First-principles data

Compound  Space group  System  Theory  ΔE_sub [eV]
AlBiO3  P4mm  Ti_Al defect, 1 of 8 replaced  DFT (PBEsol)  0.5